Computed values

We ran PBEsol on Sn2Al4NiY (R-3m) and found that its elastic constant C33 is 126.5 GPa, its elastic constant C44 is 47.68 GPa, its Poisson's ratio (Hill average) is 0.276, its longitudinal speed of sound in a polycrystal is 5.238 km/s, its transverse speed of sound in a polycrystal is 2.915 km/s and its elastic Debye temperature is 352.4 K. When AlIrFe6 (R-3m) is calculated with r2SCAN, the bulk modulus is 176 GPa. When AuBa2P (R3m) is calculated with N12, the bulk modulus is 26 GPa. When In3GaN4 (C2/m) is calculated with PBEsol, the volume is 12 Å³/atom. When HfCu (Pm-3m) is calculated with PBEsol, the elastic constant C11 is 160.2 GPa, the elastic constant C12 is 133.5 GPa, the elastic constant C44 is 49.48 GPa, the Poisson's ratio (Hill average) is 0.403, the longitudinal speed of sound in a polycrystal is 3.833 km/s and the transverse speed of sound in a polycrystal is 1.542 km/s. We ran r2SCAN on BiInZr4 (Cmmm) and found that its longest distance from Zr to its first shell of neighbours is 3.325 Å. We ran LDA on Fe2AsI (R3m) (remark: doubtful: the run may have ended in a false, metastable or unconverged electronic or spin state) and found that its magnetic moment is 1.1 μB/atom. We ran vdW-DF on Au3PdZr2 (P4mm) and found that its density of states within about 0.2 eV of the Fermi level is 0.478 states/eV per atom.